{"compound": "TiRhSi2", "space_group": "#62", "method": "r2SCAN meta-GGA", "reflectivity for light of wavelength 450 nm [%]": 51, "reflectivity for light of wavelength 550 nm [%]": 56, "reflectivity for light of wavelength 633 nm [%]": 56, "reflectivity for light of wavelength 650 nm [%]": 55}